Computed values

Within r2SCAN on HSE06 geometries, the Mg_B–N_B center in h-BN (at the measured lattice, charge 0, spin 1/2, about C1 symmetry, nucleus: B with 3 N at 1.44 to 1.47 Å, 2.46 Å from the atom with the most spin) is found to have a ¹¹B nuclear quadrupole coupling eQV_zz/h of 3.36 MHz and a N↑ − N↓ in the atom's Voronoi cell of 0.045 electrons.